Ba2SrIn3Sn3H3 [R3] by PBEsol → median photon energy hν for optical transitions 2.218 eV
Cu2AlBS4 [C2] by r2SCAN → median photon energy hν for optical transitions 6.480 eV
LaAlSe2 [Cm], at 3 GPa by r2SCAN0 → median photon energy hν for optical transitions 5.221 eV
chalcopyrite MgSiAs2 [I-42d], -1.5% biaxial strain in the (100) plane by r2SCAN → median photon energy hν for optical transitions 4.583 eV, energy difference ΔE with respect to the unstrained lattice 3.390 meV/atom, average in-plane stress (σ_xx + σ_yy)/2 (tensile > 0) -1.558 GPa
KBiTi2O6 [R3] by PBEsol → median photon energy hν for optical transitions 5.460 eV
Al6NP4As [P3m1], at 8 GPa by MS1 → median photon energy hν for optical transitions 5.732 eV
Sb2S3 [Fddd] by PBEsol → median photon energy hν for optical transitions 1.778 eV
Ba2CdSe2F2 [P-4m2], +3.6% shear strain between [100] and [001] by mBJ → median photon energy hν for optical transitions 6.704 eV
Li9NSe3 [Pm-3m], on the lattice of Li9NS3 by HLE16 → median photon energy hν for optical transitions 7.534 eV
YbFCl [P4/nmm] by r2SCAN → median photon energy hν for optical transitions 11.39 eV
VCoNiSi3 [R3m] by r2SCAN → median photon energy hν for optical transitions 2.601 eV
InGa3AsSb3 [Amm2] by r2SCAN → median photon energy hν for optical transitions 3.239 eV
beta-AgGaO2 by PBEsol → median photon energy hν for optical transitions 3.954 eV
HfS2 [P63/mmc] by MS-PBEl → median photon energy hν for optical transitions 5.455 eV
ordered In0.6Al0.4P0.6Sb0.4 [Imm2] by PBEsol → median photon energy hν for optical transitions 3.657 eV
SrAg2SnS3Se [P2] by MN15 → median photon energy hν for optical transitions 7.719 eV
ordered In0.2Al0.8As0.8Sb0.2 [I-4m2], at 8 GPa by PBEsol → median photon energy hν for optical transitions 4.203 eV
Sr2AlTaO6 [P4/mmm], P4/mmm order with 67% unlike pairs by PBEsol → median photon energy hν for optical transitions 8.371 eV, relative energy E_rel (reference: Fm-3m ordering) 46.39 meV/atom
HfZrTiSnS8 [P2/m] by SOGGA11 → median photon energy hν for optical transitions 3.717 eV
rocksalt MgTe, +1% uniaxial strain along [001] by mBEEF → median photon energy hν for optical transitions 4.908 eV, energy difference ΔE with respect to the unstrained lattice 0.643 meV/atom, uniaxial normal stress (compression negative) 0.791 GPa
rhombohedral AgBiSe2, at 3 GPa by HSE06+BSE → median photon energy hν for optical transitions 2.686 eV
Sr2BaAsPO8 [R3m] by mTASK → median photon energy hν for optical transitions 14.05 eV
Sb2STe2 [P2/m], +2% uniaxial strain along [010] by HLE17 → median photon energy hν for optical transitions 2.037 eV
B5AlN4As2 [R3], on the lattice of B5AlN4P2 by r2SCAN → median photon energy hν for optical transitions 7.418 eV
Rb2TlPO4 [Imm2] by PBEsol → median photon energy hν for optical transitions 9.025 eV
AgBC4N4 [P-43m] by GAM → median photon energy hν for optical transitions 7.743 eV
BaAg2SnSSe3 [Cm] by r2SCAN → median photon energy hν for optical transitions 4.975 eV
ordered Zn0.75Hg0.25Se0.5Te0.5 [Amm2], on the lattice of Cd3HgSe2Te2 by r2SCAN → median photon energy hν for optical transitions 3.453 eV
YSc3BN5 [Imm2] by r2SCAN → median photon energy hν for optical transitions 3.357 eV
Na2CdBr4 [Cmmm], -1.5% uniaxial strain along [001] by mTASK → median photon energy hν for optical transitions 11.85 eV
CsNa2CdF5 [Immm] by r2SCAN → median photon energy hν for optical transitions 13.96 eV
KRbU2O6 [Fm-3m], +3% uniaxial strain along [111] by sX-LDA (remark: doubtful: the result may have an error that comes from the set-up or the analysis) → median photon energy hν for optical transitions 10.30 eV